Simulation summary

With optB86b-vdW, we obtain for CaMg4NbO6 (space group C2/m) a computed band gap of 0.0 eV.
With r2SCAN, we obtain for Ag substituting for Rh in BaRhIrSn2 (space group P4/nmm) (10% Ag) a lattice constant a of 4.706 Å, a lattice constant c of 10.61 Å, a mean distance from the doped site to its 4 nearest neighbours of 2.760 Å and a change in volume per atom of 0.758 %.
Calculations on the (0 1 0) facet of monoclinic Hg<sub>2</sub>Cd<sub>3</sub>Se<sub>2</sub>Te<sub>3</sub> (space group No. 8) (6.7 Å slab) with PET-MAD-S 1.6 (machine-learned potential) yield a surface energy of 0.3 J/m2.
Calculations on Hg substituting for Zn in YScAgZn (space group F-43m) (1 in 8) with optB88-vdW yield a density of states within about 0.4 eV of the Fermi level of 0.969 states/eV per atom.
Calculations on Al<sub>Ga</sub> in triclinic GaPt<sub>2</sub>Ca<sub>2</sub> (space group No. 2) (1/6 substitution) with AM05 (remark: doubtful: it includes the strain energy of another functional's geometry) yield a substitution energy of -0.1 eV.
Calculations on the (11-20) surface of BiInO3 (space group R3c) (8.8 Å film) with r2SCAN yield a surface energy of 1.1 J/m2.
With PBEsol, we obtain for MgMnAu2 (space group P4/mmm) a lattice constant a of 3.174 Å, a lattice constant c of 6.549 Å, a density of 11.91 g/cm³, a mean distance to the nearest neighbour of 2.754 Å and a shortest distance between two atoms of 2.729 Å.
Calculations on YSc3Ru6Ni2 (space group R3m) with r2SCAN yield a density of 8.240 g/cm³, a mean distance to the nearest neighbour of 2.694 Å, a lattice constant a of 5.124 Å, a lattice constant c of 25.19 Å, a mean distance from Sc to its 16 nearest neighbours of 3.035 Å and a mean distance from Y to its 16 nearest neighbours of 3.060 Å.